gas-phase dissociation Al(OMe) → Al + OCH3 by PBE0-D3(BJ)//ωB97X-D3(BJ) (remark: not checked against measurements) -> energy required to break the bond at T = 0 K 4.79 eV
gas-phase dissociation BHMe2 → BHMe + CH3 by PBE0-D3(BJ)//ωB97X-D3(BJ) (remark: not checked against measurements) -> energy required to break the bond at T = 0 K 4.36 eV
bond scission in a free HNCO molecule to form CO and NH, parent molecule: isocyanic acid by B2GP-PLYP-D3(BJ)//ωB97X-D3(BJ) (remark: not checked against measurements) -> energy required to break the bond at T = 0 K 3.80 eV
gas-phase bond fission of (CH2SiH3)2 yielding SiH3CH2CH2SiH2 + H, parent molecule: 1,4-disilabutane by ωB97M-V//ωB97X-D3(BJ) (remark: not checked against measurements) -> energy required to break the bond at T = 0 K 3.95 eV
gas-phase dissociation TeEtF → TeEt + F by ωB97M-V//ωB97X-D3(BJ) (remark: not checked against measurements) -> energy required to break the bond at T = 0 K 3.56 eV
gas-phase dissociation InH3(NMe3) → InH3 + NMe3 by B2GP-PLYP-D3(BJ)//ωB97X-D3(BJ) (remark: not checked against measurements) -> energy required to break the bond at T = 0 K 0.99 eV
bond scission in a free Al(GeH3)Cl2 molecule to form AlCl2 and GeH3 by ωB97M-V//ωB97X-D3(BJ) (remark: not checked against measurements) -> energy required to break the bond at T = 0 K 2.97 eV
bond scission in a free ZnH(CF3) molecule to form ZnH and CF3 by PBE0-D3(BJ)//ωB97X-D3(BJ) (remark: not checked against measurements) -> energy required to break the bond at T = 0 K 2.95 eV
the gas-phase dissociation ZrCl3(acac) → ZrCl3 + acac, acac: acetylacetonato by B2GP-PLYP-D3(BJ)//ωB97X-D3(BJ) (remark: not checked against measurements) -> energy required to break the bond at T = 0 K 5.38 eV
gas-phase dissociation Mo(NtBu)(NMe2) → Mo(NtBu) + NMe2 by PBE0-D3(BJ)//ωB97X-D3(BJ) (remark: not checked against measurements; a ground state's spin is unsure) -> energy required to break the bond at T = 0 K 3.71 eV
gas-phase bond fission of PbH2 yielding PbH + H by CCSD(T)//ωB97X-D3(BJ) (remark: not checked against measurements) -> energy required to break the bond at T = 0 K 2.16 eV
bond scission in a free ReO2(NH2) molecule to form ReO2 and NH2 by B2GP-PLYP-D3(BJ)//ωB97X-D3(BJ) (remark: not checked against measurements) -> energy required to break the bond at T = 0 K 4.82 eV